DFT results

Task: estimate the PBEsol ΔSCF on r²SCAN+rVV10 geometries result for a surface Ti atom (bonded to H and 5 N; 0.1 Å above the adsorbate-free surface's top heavy atom) beside adsorbed atomic H on bare TiN (100) substrate (adsorption density 0.86 nm⁻²) (remark: its lab check passed, but had no case like this).
Answer: XPS chemical shift of Ti 2p3/2 from the substrate component 0.13 eV

Q: What does PBEsol ΔSCF on r²SCAN+rVV10 geometries give for a surface Ti atom (bonded to 5 O; 1.6 Å below the surface's top heavy atom; one of 3 alike) of fluorinated anatase TiO2(001), with 4.7 terminal F per nm² (remark: its lab check passed, but had no case like this; the real surface's full reconstruction is left out; less sure for a transition metal in a compound)?
A: The XPS chemical shift of Ti 2p3/2 from the substrate component is -0.12 eV.